Calculated properties

Calculations on the reaction Hf(NH3)F* → Hf(NH2)F* + H* on Hf/N-terminated HfN(100) with rev-vdW-DF2 (remark: the barrier may be too low, as DFT didn't follow the whole path) yield a N-H bond length in the transition state (breaking bond) of 1.27 Å, an imaginary frequency of the transition state (magnitude, rigid slab) of 1109 cm^-1, a total net Bader charge of the adsorbed species in the TS geometry of -0.14 e and a zero-point vibrational energy correction to the forward reaction barrier of -0.16 eV.
Calculations on the reaction NH2NH* → NHNH* + H* on Pt(111) with rev-vdW-DF2 yield a N-H bond length in the transition state (breaking bond) of 1.51 Å, an imaginary frequency of the transition state (magnitude, rigid slab) of 1079 cm^-1, a total net Bader charge of the adsorbed species in the TS geometry of -0.11 e and a zero-point vibrational energy correction to the forward reaction barrier of -0.23 eV.